First-principles data

Compound	Symmetry	Functional	Remark	ΔH$_f$ [eV/atom]
ScCoH$_3$	No. 63	PET-OMat-S (machine-learned potential)	-	-0.47
BaPb$_2$Nb$_2$O$_8$	No. 160	PBEsol	-	-2.32
FeIr$_2$	No. 164	MACE-MPA-0 (machine-learned potential)	-	-0.02
CuNi$_2$GeO$_6$	No. 146	PBEsol	doubtful	-1.00
Ni$_6$In$_2$SnSb	No. 187	r2SCAN	-	-0.11
Sr$_4$Ni$_4$Sn$_7$Si	No. 8	SOGGA11	doubtful: it includes the strain energy of another functional's geometry	-0.57
Ga$_4$Al$_2$N$_3$As$_2$P	No. 146	SevenNet-l3i5 (machine-learned potential)	-	-0.31
Ir5CoAl4	P4/mmm	PET-OMat-S (machine-learned potential)	-	-0.72
Hf$_5$TiCuTe$_2$	No. 38	r2SCAN	-	-0.40
K$_2$IrBr$_6$	No. 225	PBEsol	-	-1.08
SnPt$_3$S$_8$	No. 10	r2SCAN+D3(BJ)	-	-0.55
CsLiMgS$_2$	No. 119	SCAN+rVV10	doubtful: it includes the strain energy of another functional's geometry	-1.66
YIrZn	No. 63	LDA	doubtful: it includes the strain energy of another functional's geometry	-0.65
Sc$_3$Pt$_4$In	No. 166	PBEsol	-	-1.08
HfWO$_4$	No. 109	r2SCAN+D3(BJ)-ATM	-	-2.77
Sr2CaAg3	P-3m1	r2SCAN	-	-0.24
Ni$_6$Cu$_2$SnPb$_{11}$	No. 6	HSE06	-	0.06
CaAl$_2$B$_2$O$_7$	No. 167	SCAN	doubtful: it includes the strain energy of another functional's geometry	-3.16
Mg$_2$ScSn$_3$	No. 65	LDA	doubtful: it includes the strain energy of another functional's geometry	-0.36
V3S4	C2/m	LDA	not the ground state; doubtful: it includes the strain energy of another functional's geometry	-1.28
Tl2MnSnTe4	I-42m	optB88-vdW	not the ground state; doubtful: it includes the strain energy of another functional's geometry	-0.22
Zr$_4$Pt$_4$Si$_3$Ge	No. 6	r2SCAN	-	-1.20
Sc$_2$Te$_3$	No. 167	OFR2	doubtful: it includes the strain energy of another functional's geometry	-1.31
Nb$_5$V$_2$CN$_6$	No. 156	r2SCAN	-	-1.17